{"compound": "orthorhombic K₄Ag₂InAlAs₄", "space_group": "I222", "method": "r2SCAN+rVV10", "bulk modulus [GPa]": 33}
{"compound": "rhombohedral Hf₄C₃", "space_group": "R3̄m", "system": "nonmagnetic calculation", "method": "r2SCAN", "bulk modulus [GPa]": 187}
{"compound": "orthorhombic BaBiO₂Br", "space_group": "Pnma", "method": "r2SCAN+rVV10", "bulk modulus [GPa]": 43}
{"compound": "hexagonal Hf₂InP", "space_group": "P6₃/mmc", "method": "r2SCAN", "bulk modulus [GPa]": 115}
{"compound": "BaMgZn12", "space_group": "Fm-3c", "method": "r2SCAN", "bulk modulus [GPa]": 75}
{"compound": "In4Te7Se3", "space_group": "Pm", "method": "r2SCAN+rVV10", "bulk modulus [GPa]": 20}
{"compound": "rhombohedral V₂B₂C", "space_group": "R3̄m", "method": "PBEsol", "bulk modulus [GPa]": 300}
{"compound": "h-HfRuP", "method": "PBEsol", "bulk modulus [GPa]": 240}
{"compound": "NaThS2", "space_group": "R-3m", "method": "r2SCAN+rVV10", "bulk modulus [GPa]": 54}
{"compound": "tetragonal YSi₂", "method": "r2SCAN", "bulk modulus [GPa]": 91}
{"compound": "rhombohedral LiAl₃", "space_group": "R3̄m", "method": "r2SCAN", "bulk modulus [GPa]": 61}
{"compound": "LiMgTa2HO4", "space_group": "P-6c2", "method": "r2SCAN", "bulk modulus [GPa]": 146}
{"compound": "monoclinic Cu₂Mg₂Hg₃CdGa₂Te₁₀", "space_group": "C2", "method": "r2SCAN+rVV10", "bulk modulus [GPa]": 47}
{"compound": "YSc6Se8", "space_group": "Immm", "method": "r2SCAN", "bulk modulus [GPa]": 76}
{"compound": "rock-salt LuBi", "space_group": "Fm3̄m", "method": "r2SCAN+rVV10", "bulk modulus [GPa]": 63}
{"compound": "hexagonal W₂SeS₃", "space_group": "P6̄m2", "method": "r2SCAN+D4", "bulk modulus [GPa]": 56}
{"compound": "monoclinic Ag₂MgF₈", "space_group": "P2₁/c", "method": "r2SCAN", "bulk modulus [GPa]": 31}
{"compound": "cubic Hf₇SiO₁₆", "space_group": "F4̄3m", "method": "r2SCAN", "bulk modulus [GPa]": 241}
{"compound": "rhombohedral Y₂Zn₁₅Ga₂", "space_group": "R3̄m", "method": "r2SCAN", "bulk modulus [GPa]": 93}
{"compound": "orthorhombic Cs₂(NO₃)(N₃)", "space_group": "Pmc2₁", "method": "r2SCAN+rVV10", "bulk modulus [GPa]": 22}
{"compound": "tetragonal Tc₅Si₃", "space_group": "I4/mcm", "method": "r2SCAN", "bulk modulus [GPa]": 282}
{"compound": "monoclinic ZnAlNOF₆", "space_group": "C2/m", "method": "r2SCAN+rVV10", "bulk modulus [GPa]": 55}
{"compound": "hexagonal CaGaC₃", "space_group": "P6₃/mmc", "method": "r2SCAN", "bulk modulus [GPa]": 115}
{"compound": "monoclinic InGeSiP", "space_group": "Cc", "method": "r2SCAN+rVV10", "bulk modulus [GPa]": 76}